| Crystal | Space group | Theory | Remark | Result | experiment |
|---|---|---|---|---|---|
| Zn2GaTi2N5 | Cc | r²SCAN | - | modulus of rigidity 68 GPa; tensile modulus 182 GPa | - |
| Cmcm BaPd(010) on P63mc AlN(10-10) | - | r2SCAN+rVV10 with HSE06 band edges | this method failed a lab check: a barrier's change between two metals on one substrate | E$_c$ − E$_F$ at the interface 3.07 eV; E$_F$ − E$_v$ at the interface 2.58 eV | - |
| Si$_3$N$_4$(10$\bar{1}$0) [P6$_3$/m]/Ge$_2$Sb$_2$Te$_5$(0001) [P$\bar{3}$m1] heterointerface | - | r2SCAN+rVV10 with HSE06 band edges | - | VBO (Si$_3$N$_4$ relative to Ge$_2$Sb$_2$Te$_5$) -1.85 eV; CBO (Si$_3$N$_4$ relative to Ge$_2$Sb$_2$Te$_5$) 3.60 eV | - |
| Tl contact to BeTe(001) | - | r2SCAN with HSE06 band edges | this method failed a lab check: a barrier's change between two contacts on one III–V crystal; this method failed a lab check: a barrier's change between two nitrides or other such compounds on Si or Ge | E$_c$ − E$_F$ at the interface 2.13 eV; E$_F$ − E$_v$ at the interface 0.274 eV | - |
| La$_2$Hf$_2$O$_7$(110) [Fd$\bar{3}$m]/SiGe(110) [F$\bar{4}$3m] heterointerface | - | r2SCAN+rVV10 with HSE06 band edges | - | VBO (La$_2$Hf$_2$O$_7$ relative to SiGe) -3.80 eV; CBO (La$_2$Hf$_2$O$_7$ relative to SiGe) 1.10 eV | - |
| monolayer BiOCl on Sc(0001) | - | r2SCAN+rVV10 | the sheet didn't stay whole | unrelaxed W$_{sep}$ 5.07 J m⁻²; interface distance d 1.81 Å; work function Φ of the contact 3.67 eV; change in vacuum level upon adsorption of the 2D material 1.09 eV | - |
| Na$_4$TeO$_5$ | P$\bar{1}$ | DD-r2SCANH with spin-orbit coupling | - | calculated E$_g$ 6.13 eV | - |
| InGeSbO$_6$ | P321 | HSE06 | - | calculated E$_g$ 3.51 eV | - |
| Au(111) [Fm$\bar{3}$m] deposited on HgF$_2$(111) [Fm$\bar{3}$m] | - | r2SCAN+rVV10 | - | minimum interfacial distance 2.38 Å; potential step due to the interface dipole -1.23 eV | - |
| Y contact to In$_2$AsP(001) | - | r2SCAN with HSE06 band edges | this method failed a lab check: a barrier's change between two contacts on one III–V crystal; this method failed a lab check: a barrier's change between two nitrides or other such compounds on Si or Ge | E$_c$ − E$_F$ at the interface -0.412 eV; E$_F$ − E$_v$ at the interface 1.16 eV | - |
| W(110) [Im$\bar{3}$m] deposited on LaAlO$_3$(10$\bar{1}$4) [R$\bar{3}$c] | - | r2SCAN+rVV10 | - | minimum interfacial distance 2.13 Å; potential step due to the interface dipole 1.50 eV | - |
| InGaN (In fraction 0.125)–InGaN (In fraction 0.375) heterointerface grown on In$_{0.125}$Ga$_{0.875}$N(10$\bar{1}$0) | - | HSE06 + SOC | - | CBO (In$_{0.375}$Ga$_{0.625}$N relative to In$_{0.125}$Ga$_{0.875}$N) -0.500 eV; calculated E$_g$(In$_{0.125}$Ga$_{0.875}$N) 2.70 eV; calculated E$_g$(In$_{0.375}$Ga$_{0.625}$N) 1.98 eV | - |
| Mo2Ni3P | P4332 | r²SCAN | - | D$_{calc}$ 9.36 g/cm^3; formation energy ΔE$_{cp}$ relative to the most competing phases -15 meV atom⁻¹; cohesive energy of the solid 5.10 eV atom⁻¹; total density of states (TDOS) at E$_F$ 0.84 per eV per atom | Mo2Ni3P (MgZn2 type, P63/mmc): density 9.15 g/cm³ (X-ray density, X-ray diffraction) |
| pyrochlore-type WO$_3$ | - | r²SCAN | - | calculated E$_g$ 3.01 eV | WO3 (monoclinic, P21/c): band gap 2.8 eV |
| 1L-Mo$_{0.5}$W$_{0.5}$Se$_2$/1L-WS$_2$ | - | r2SCAN+rVV10 | - | interlayer binding energy 17.6 meV/Å²; interlayer separation 3.48 Å; interface dipole barrier -0.0197 eV | - |
| monolayer MoSi2N4 on HfTe2 | - | r2SCAN+rVV10 with HSE06 band edges | this method failed a lab check: a barrier's change between two contacts, against spectra | E$_c$ − E$_F$ at the interface 1.22 eV; E$_F$ − E$_v$ at the interface 1.16 eV | - |
| SiGe (Ge fraction 0.75)–SiGe (Ge fraction 0.90625) heterointerface grown on Si$_{0.25}$Ge$_{0.75}$(110) | - | HSE06 + SOC | - | CBO (Si$_{0.09375}$Ge$_{0.90625}$ relative to Si$_{0.25}$Ge$_{0.75}$) -0.00748 eV; VBO (Si$_{0.25}$Ge$_{0.75}$ relative to Si$_{0.09375}$Ge$_{0.90625}$) -0.164 eV; calculated E$_g$(Si$_{0.25}$Ge$_{0.75}$) 0.943 eV; calculated E$_g$(Si$_{0.09375}$Ge$_{0.90625}$) 0.771 eV | - |
| P63/mmc Sc2O2S(0001) on Fd-3m Ge(111) | - | r2SCAN+rVV10 | - | work of interfacial separation 0.653 J m⁻²; minimum interfacial distance 2.02 Å; potential step due to the interface dipole -1.28 eV | - |
| Pnma BeAl2O4(100) on Cmc21 SrBi2Ta2O9(110) | - | r2SCAN+rVV10 with HSE06 band edges | - | VBO (BeAl$_2$O$_4$ relative to SrBi$_2$Ta$_2$O$_9$) 0.231 eV; CBO (BeAl$_2$O$_4$ relative to SrBi$_2$Ta$_2$O$_9$) 4.90 eV | - |
| F-43m InP(110) on Pm-3m LaAlO3(110) | - | r2SCAN+rVV10 | - | work of interfacial separation 0.682 J m⁻²; minimum interfacial distance 1.69 Å; potential step due to the interface dipole 0.934 eV | - |
| Fm-3m NaF(100) on P213 FeSi(100) | - | r2SCAN+rVV10 with HSE06 band edges | - | VBO (NaF relative to FeSi) -5.19 eV; CBO (NaF relative to FeSi) 2.19 eV | - |
| Al$_2$O$_3$(0001) [R$\bar{3}$c] deposited on Sr$_3$V$_2$O$_8$(0001) [R$\bar{3}$m] | - | r2SCAN+rVV10 | - | work of interfacial separation 1.92 J m⁻²; minimum interfacial distance 1.79 Å; potential step due to the interface dipole 2.23 eV | - |
| TiMoB4 | P6/mmm | r²SCAN | - | volume per atom 8.6 A^3/atom | - |
| P63/mmc Co(0001) on P4/nmm PbBrF(001) | - | r2SCAN+rVV10 | - | minimum interfacial distance 2.57 Å; potential step due to the interface dipole 0.0243 eV | - |
| B$_6$P(10$\bar{1}$1) [R$\bar{3}$m]/InGaAs$_2$(112) [P$\bar{4}$m2] [zincblende (110)] heterointerface | - | r2SCAN+rVV10 with HSE06 band edges | - | VBO (B$_6$P relative to InGaAs$_2$) -0.923 eV; CBO (B$_6$P relative to InGaAs$_2$) 1.72 eV | - |
| AlP(100) [F$\bar{4}$3m] covered by Mo$_2$B(001) [I4/mcm] | - | r2SCAN+rVV10 with HSE06 band edges | this method failed a lab check: a barrier's change between two metals on one substrate | E$_c$ − E$_F$ at the interface 0.890 eV; E$_F$ − E$_v$ at the interface 1.37 eV | - |
| ZrB$_2$(0001) [P6/mmm] deposited on AlN(0001)A [P6$_3$mc] | - | r2SCAN+rVV10 | this method failed a lab check: work of separation | work of interfacial separation 4.33 J m⁻² | - |
| ErTaIr$_6$ | P4/mmm | r²SCAN | 4f moments left out | total magnetic moment per atom 0.00 μ_B/atom | - |
| HfO$_2$(001) (baddeleyite type)–Pt(001) interface | - | r2SCAN+rVV10 with HSE06 band edges | - | E$_c$ − E$_F$ at the interface 2.42 eV | Pt on HfO2: Schottky barrier for electrons 3.3 eV (film, from band gap minus valence band offset, XPS) |
| Tl$_3$Ga$_5$O$_{12}$ | Pc | r2SCAN+rVV10 | - | formation enthalpy -1.61 eV atom⁻¹ | - |
| Nb$_8$CoSi$_3$ | P4/mcc | r²SCAN | - | D$_{calc}$ 7.62 g/cm^3; formation energy ΔE$_{cp}$ relative to the most competing phases 21 meV atom⁻¹; cohesive energy of the solid 6.34 eV atom⁻¹; total density of states (TDOS) at E$_F$ 0.63 per eV per atom | - |
| Fddd Sc2Te3(001) on P-4m2 AlInAs2(100) [zincblende (110)] | - | r2SCAN+rVV10 | - | work of interfacial separation 1.08 J m⁻²; minimum interfacial distance 2.67 Å; potential step due to the interface dipole -0.265 eV | - |